Computed values

When bulk CuInSe2 (I-42d) is measured, the band gap is 1.0 eV.
Q: What does DFT-HSE06 give for the alpha-CuInSe2(1 1 0) surface (8.2 Å slab)?
A: The calculated min. direct gap is 1.579 eV.

Q: What does PBE+D3(BJ) give for the orthorhombic ordered Ge0.5Si0.5O2(0 1 0) surface in Cmmm, orthorhombic (9.2 Å slab)?
A: The E_vac − E_CBM is 5.43 eV.

Q: What does DFT-PBE give for a (110)-oriented film of BN (≈9 Å thick, B → Ga substitution at the outermost B sites)?
A: The ⟨d_NN⟩ is 1.611 Å, the geometric thickness (center to center of the outermost atoms) is 8.464 Å and the shortest interatomic distance between a substituted site and the remainder of the film is 1.921 Å.

Q: What does SevenNet-l3i5 (machine-learned potential) give for cubic MgCdGa4O8 in F-43m, cubic?
A: The S-wave velocity of the polycrystalline material is 3.205 km s⁻¹ and the Debye temperature (elastic) is 475.7 K.

Q: What does DFT-PBE give for a neutral Te-site vacancy (next to 2 Li and 4 Sc) in tetragonal NaLiSc2Te4 in P4/mmm, tetragonal (32-atom simulation cell)?
A: The mean outward relaxation of the nearest neighbours around the defect is 0.205 Å and the largest displacement magnitude among host-lattice atoms is 0.251 Å.

Task: estimate the DFT (LDA) result for a neutral N vacancy (next to 3 Si) in Ge3Si3N8 in P-6 (28-atom cell, from the pure elements) (remark: doubtful: it includes the strain energy of another functional's geometry).
Answer: defect formation enthalpy ΔH_f 6.03 eV

Task: estimate the DFT-r2SCAN result for the monoclinic ordered Zr0.5Ti0.5O2(0 0 1) surface in P2_1, monoclinic (15.4 Å slab).
Answer: E_vac − E_CBM 1.37 eV

Q: What does LAK give for a nanosheet of triclinic PbC2O4 in P-1, triclinic (number of layers: 2)?
A: The E_vac − E_CBM is 2.57 eV.

Q: What does DFT-PBEsol give for a sheet of Hf3ZrSeS7 (remark: doubtful)?
A: The average electron effective mass is 0.44 m_0.

Q: What does DFT-PBE give for the orthorhombic TiIrO4(0 1 0) surface in Cmmm, orthorhombic (6.5 Å slab)?
A: The surface formation energy is 0.76 J m⁻².

Q: What does SCAN give for a neutral In-site vacancy in cubic InN (supercell size: 32 atoms, chemical potential limit: In-rich) (remark: doubtful: it includes the strain energy of another functional's geometry)?
A: The defect formation enthalpy ΔH_f is 6.20 eV.

Q: What does PET-OMAD-S (machine-learned potential) give for monoclinic Sc4InB2N7 in Cm, monoclinic?
A: The E_f is -1.10 eV per atom.